SrV2PdO8 (P-3); GGA-PBEsol; volume per atom: 13.3 Å^3/atom